Q: What does r2SCAN-D4//ωB97X-D3(BJ) give for the gas-phase ion-pair formation e⁻ + Ru(EtCp)Me(CO)2 → RuMe(CO)2⁺ + EtCp⁻ + e⁻ (remark: not checked against measurements)?
A: The thermodynamic threshold (T = 0 K) is 9.67 eV.

Task: estimate the r2SCAN + T-matrix and Boltzmann transport result for Cu replacing Ga in wurtzite GaN in P6<sub>3</sub>mc (charge state -1, 1 unpaired electron, free-carrier scattering neglected, directionally averaged) (remark: this method missed its lab check on dopants that give free carriers; the defect's scattering is probably a little low; leaves out scattering by the defect's spin or reorientation; rough, as it's largely extrapolated to long waves).
Answer: lattice part of the thermal conductivity at room temperature with 1 × 10²¹ defects per cm³ 19.5 W/(m·K)